Computed values

| compound | case | functional | remark | result |
|---|---|---|---|---|
| dimerized (100) face of Si0.5Ge0.5, each dimer carrying OH on its silicon atom and H on its germanium atom, with the OH groups zigzagging from side to side along the row | Zn atom (in C2H5Zn; bonded to C, and to O of the surface) of the adsorbed product of the step O-H* + ZnEt2 → O-ZnEt* + C2H6, surface coverage 0.82 nm⁻² | r²SCAN ΔSCF on r²SCAN+rVV10 geometries | its lab check passed, but had no case like this; one random arrangement of the alloy; its calibration, in a metal, may not carry over; the product may have lower forms | Zn 2p3/2 binding energy (referenced to the vacuum level of the adsorbate-free surface, calibrated to one measured line) 1027.54 eV |
| hydroxyl-terminated wurtzite ZnO(0001) with bridging OH at a surface density of 5.6 nm⁻² | surface Zn atom (bonded to 3 O, and to S of the adsorbate; 1.4 Å below the adsorbate-free surface's top heavy atom) beside intact adsorbed H2S, surface coverage 0.92 nm⁻² | HSE06 ΔSCF on r²SCAN+rVV10 geometries | its lab check passed, but had no case like this; the slab has an unscreened polarization field; the slab's own field lowers the top's lines by roughly 0.2 eV against the substrate's; its calibration, in a metal, may not carry over; at best metastable, as a reacted form is lower; a bond of the surface opens | Zn 2p3/2 binding energy (referenced to the vacuum level of the adsorbate-free surface, calibrated to one measured line) 1024.56 eV |
| bare TiN (100) substrate | Zn atom (in C2H5Zn; bonded to C, and to 2 Ti of the surface) of the adsorbed product of the step ZnEt2 → ZnEt* + Et*, surface coverage 0.86 nm⁻² | RPBE ΔSCF on r²SCAN+rVV10 geometries | its lab check passed, but had no case like this; its calibration, in a metal, may not carry over; the product may have lower forms | Zn 2p3/2 core-level binding energy relative to E_F (calibrated against one experimental peak) 1021.37 eV |
| clean W(110) | Zn atom (bonded to 4 W of the surface) of the adsorbed product of the step ZnEt* → Zn* + Et* (earlier: ZnEt2 dissociates at its bond to Et), surface coverage 0.88 nm⁻² | PBEsol ΔSCF on r²SCAN+rVV10 geometries | its lab check passed, but had no case like this; its calibration, in a metal, may not carry over; the product may have lower forms | Zn 2p3/2 core-level binding energy relative to E_F (calibrated against one experimental peak) 1021.12 eV |
| amorphous InGaZnO4 surface with OH at an areal density of 6.9 nm⁻² | surface Zn atom (bonded to 3 O, and to O of the adsorbate; 0.8 Å below the adsorbate-free surface's top heavy atom) beside the adsorbed product of the step O-Sn(OMe)3* + H2O → O-Sn(OH)(OMe)2* + MeOH (earlier: Sn(OMe)4 monomer binds at O-H and loses OMe as MeOH), surface coverage 0.86 nm⁻² | r²SCAN ΔSCF on r²SCAN+rVV10 geometries | its lab check passed, but had no case like this; one small patch, and a learned potential made the glass; the surface is metastable, as it has a lower form; its calibration, in a metal, may not carry over; the product may have lower forms | Zn 2p3/2 binding energy (referenced to the vacuum level of the adsorbate-free surface, calibrated to one measured line) 1026.40 eV |